When amorphous lanthanum silicon oxynitride (Si/(La+Si) = 0.45, N/(N+O) = 0.44) is calculated with r2SCAN with HSE06's shift (remark: a learned potential made the glass), the calculated Tauc gap energy E$_T$ is 3.90 eV and the n(633 nm) is 2.114.
When amorphous Sb40S45Te15 is calculated with r2SCAN with HSE06's shift (remark: a learned potential made the glass), the n(1550 nm) is 3.377.
When amorphous Si$_{0.54}$Ba$_{0.34}$P$_{0.12}$O$_{1.72}$ is calculated with r2SCAN+rVV10 (remark: a learned potential made the glass), the mass per unit volume is 3.724 g/cm³, the elastic modulus (E) is 56.5 GPa, the average cation coordination number is 5.34, the average bond length is 2.220 Å and the formation energy relative to the pure elements is -3.07 eV per atom.
When amorphous hafnium magnesium silicon oxynitride (Mg/(Hf+Mg+Si) = 0.22, Si/(Hf+Mg+Si) = 0.15, N/(N+O) = 0.21) is calculated with r2SCAN with HSE06's shift (remark: a learned potential made the glass), the calculated Tauc gap energy E$_T$ is 4.22 eV and the n(633 nm) is 2.075.
We ran r2SCAN+rVV10 on amorphous Y$_{0.7}$Al$_{0.11}$Zr$_{0.1}$Hf$_{0.09}$O$_{1.59}$ (remark: a learned potential made the glass) and found that its mass per unit volume is 5.427 g/cm³, its elastic modulus (E) is 123 GPa, its average cation coordination number is 6.08, its average bond length is 2.219 Å and its formation energy relative to the pure elements is -3.76 eV per atom.
When amorphous In41Sn36Al23 oxide is calculated with r²SCAN (remark: a learned potential made the glass), the low-frequency dielectric constant is 14.5.
When amorphous silicon magnesium lanthanum oxynitride (Mg/(Si+Mg+La) = 0.39, La/(Si+Mg+La) = 0.08, N/(N+O) = 0.15) is calculated with r2SCAN with HSE06's shift (remark: a learned potential made the glass), the n(633 nm) is 1.696.
We ran r²SCAN on amorphous As14Se73Te13 (remark: a learned potential made the glass) and found that its low-frequency dielectric constant is 12.5.
We ran r2SCAN with HSE06's shift on amorphous Zn$_{0.74}$Sn$_{0.2}$Ga$_{0.06}$O$_{1.23}$ (remark: a learned potential made the glass) and found that its n(633 nm) is 2.061.
We ran r2SCAN with HSE06's shift on amorphous In38Zn36Al26 oxide (remark: a learned potential made the glass) and found that its n(633 nm) is 1.960.
We ran r²SCAN on amorphous Ge$_{0.2}$Sb$_{0.12}$Te$_{0.46}$S$_{0.22}$ (remark: a learned potential made the glass) and found that its low-frequency dielectric constant is 24.1.
When amorphous Sn–Sb–Se (10 at.% Sn, 20 at.% Sb and 70 at.% Se) is calculated with r²SCAN (remark: a learned potential made the glass), the low-frequency dielectric constant is 20.0.
We ran r2SCAN with HSE06's shift on amorphous Zn$_{0.68}$In$_{0.24}$Ge$_{0.08}$O$_{1.2}$ (remark: a learned potential made the glass) and found that its n(633 nm) is 2.076.
We ran r2SCAN+rVV10 on amorphous hafnium lanthanum zirconium oxynitride (La/(Hf+La+Zr) = 0.36, Zr/(Hf+La+Zr) = 0.24, N/(N+O) = 0.25) (remark: a learned potential made the glass) and found that its mass per unit volume is 7.295 g/cm³, its elastic modulus (E) is 111 GPa, its average cation coordination number is 6.11, its average bond length is 2.273 Å and its formation energy relative to the pure elements is -3.18 eV per atom.
When amorphous Zn$_{0.41}$Sn$_{0.3}$Si$_{0.29}$O$_{1.59}$ is calculated with r2SCAN+rVV10 (remark: a learned potential made the glass), the mass per unit volume is 4.910 g/cm³, the elastic modulus (E) is 96.0 GPa, the average cation coordination number is 4.67, the average bond length is 1.922 Å and the formation energy relative to the pure elements is -2.08 eV per atom.
We ran r2SCAN with HSE06's shift on amorphous B$_{0.69}$Mg$_{0.21}$Si$_{0.1}$O$_{1.45}$ (remark: a learned potential made the glass) and found that its calculated Tauc gap energy E$_T$ is 7.13 eV and its n(633 nm) is 1.534.
When amorphous Sn$_{0.4}$Zn$_{0.37}$Mg$_{0.23}$O$_{1.4}$ is calculated with r2SCAN+rVV10 (remark: a learned potential made the glass), the mass per unit volume is 5.703 g/cm³, the elastic modulus (E) is 117 GPa, the average cation coordination number is 5.10, the average bond length is 2.040 Å and the formation energy relative to the pure elements is -1.93 eV per atom.
We ran r2SCAN+rVV10 on amorphous Ti$_{0.5}$Si$_{0.34}$Al$_{0.16}$O$_{1.92}$ (remark: a learned potential made the glass) and found that its mass per unit volume is 3.138 g/cm³, its elastic modulus (E) is 94.2 GPa, its average cation coordination number is 4.67, its average bond length is 1.806 Å and its formation energy relative to the pure elements is -3.14 eV per atom.
We ran r2SCAN+rVV10 on amorphous Zr oxynitride with 45% N (remark: a learned potential made the glass) and found that its mass per unit volume is 5.644 g/cm³, its elastic modulus (E) is 155 GPa, its average cation coordination number is 6.05, its average bond length is 2.164 Å and its formation energy relative to the pure elements is -2.71 eV per atom.
We ran r2SCAN+rVV10 on amorphous Sn$_{0.06}$Ge$_{0.2}$Te$_{0.74}$ (remark: a learned potential made the glass) and found that its mass per unit volume is 5.526 g/cm³, its elastic modulus (E) is 20.4 GPa, its ⟨CN⟩ is 2.61, its average bond length is 2.752 Å and its formation energy relative to the pure elements is 0.0378 eV per atom.
When amorphous Hf$_{0.69}$Ta$_{0.31}$O$_{2.16}$ is calculated with r2SCAN+rVV10 (remark: a learned potential made the glass), the mass per unit volume is 9.126 g/cm³, the elastic modulus (E) is 140 GPa, the average cation coordination number is 6.39, the average bond length is 2.073 Å and the formation energy relative to the pure elements is -3.50 eV per atom.
We ran r2SCAN with HSE06's shift on amorphous Si$_{0.84}$P$_{0.09}$B$_{0.07}$O$_{2.01}$ (remark: a learned potential made the glass) and found that its calculated Tauc gap energy E$_T$ is 7.74 eV and its n(633 nm) is 1.466.
When amorphous Al$_{0.85}$Hf$_{0.15}$O$_{1.57}$ is calculated with r²SCAN (remark: a learned potential made the glass), the low-frequency dielectric constant is 10.7.
When amorphous Ge$_{0.21}$As$_{0.09}$Te$_{0.28}$Se$_{0.42}$ is calculated with r2SCAN with HSE06's shift (remark: a learned potential made the glass; this method failed a lab check: Tauc gap, between like materials), the calculated Tauc gap energy E$_T$ is 1.13 eV.
We ran r2SCAN with HSE06's shift on amorphous Ta$_{0.53}$Nb$_{0.39}$Hf$_{0.08}$O$_{2.46}$ (remark: a learned potential made the glass) and found that its calculated Tauc gap energy E$_T$ is 4.42 eV and its n(633 nm) is 2.056.
We ran r2SCAN with HSE06's shift on amorphous Ge$_{0.11}$As$_{0.13}$Se$_{0.76}$ (remark: a learned potential made the glass; this method failed a lab check: Tauc gap, between like materials) and found that its calculated Tauc gap energy E$_T$ is 1.73 eV.
We ran r2SCAN with HSE06's shift on amorphous Sn$_{0.67}$In$_{0.22}$Si$_{0.11}$O$_{1.89}$ (remark: a learned potential made the glass) and found that its calculated Tauc gap energy E$_T$ is 2.48 eV and its n(633 nm) is 2.019.
When amorphous Zr$_{0.55}$Ni$_{0.35}$N$_{0.1}$ is calculated with r²SCAN (remark: a learned potential made the glass), the mass per unit volume is 7.181 g/cm³, the ⟨CN⟩ is 11.6, the average bond length is 2.873 Å and the formation energy relative to the pure elements is -0.546 eV per atom.
When amorphous silicon boron aluminum oxynitride (B/(Si+B+Al) = 0.12, Al/(Si+B+Al) = 0.07, N/(N+O) = 0.23) is calculated with r²SCAN (remark: a learned potential made the glass), the low-frequency dielectric constant is 4.69.
When amorphous silicon aluminum zirconium oxynitride (Al/(Si+Al+Zr) = 0.31, Zr/(Si+Al+Zr) = 0.18, N/(N+O) = 0.38) is calculated with r2SCAN with HSE06's shift (remark: a learned potential made the glass), the calculated Tauc gap energy E$_T$ is 3.85 eV and the n(633 nm) is 1.889.
We ran r2SCAN with HSE06's shift on amorphous Zn36Sn31In20W13 oxide (remark: a learned potential made the glass) and found that its calculated Tauc gap energy E$_T$ is 3.02 eV and its n(633 nm) is 2.062.
We ran r2SCAN with HSE06's shift on amorphous Hf$_{0.52}$Y$_{0.33}$Sc$_{0.15}$O$_{1.76}$ (remark: a learned potential made the glass) and found that its calculated Tauc gap energy E$_T$ is 5.48 eV and its n(633 nm) is 2.059.